Simulation summary

compound & space group & system & method & result \\
\hline
Pt3Pd3GeSi2 & P3 & neutral V(Pd) defect, supercell of 27 atoms & HISS & density of states within about 0.4 eV of the Fermi energy 0.153 states/eV per atom \\
Ga4N2PSb & Pmm2 & - & DFT (PBEsol) & density of states within about 0.4 eV of the Fermi energy 0.224 states/eV per atom \\
Ti3Ir4In & P4/mmm & - & HSE12s & density of states within about 0.4 eV of the Fermi energy 0.383 states/eV per atom \\
Hf4FePt & P4/mcc & - & DFT (r2SCAN) & density of states within about 0.4 eV of the Fermi energy 0.932 states/eV per atom \\
Sc4PAsSb2 & P2/m & - & r²SCAN+SOC & density of states within about 0.4 eV of the Fermi energy 0.190 states/eV per atom \\
HfNb2Sb & Cmcm & - & MS0 & density of states within about 0.4 eV of the Fermi energy 0.687 states/eV per atom \\
Mn4FeGe3 & P-31m & neutral V(Ge) defect, supercell of 32 atoms & MS2 & density of states within about 0.4 eV of the Fermi energy 0.495 states/eV per atom; spin polarisation of the electronic states near the Fermi level -30.52 %; total magnetic moment per cell 59.15 μ_B; largest single-site spin moment (m_max) 3.634 μ_B \\
TaNb14Mo & P4/mmm & - & GAM & density of states within about 0.4 eV of the Fermi energy 1.351 states/eV per atom \\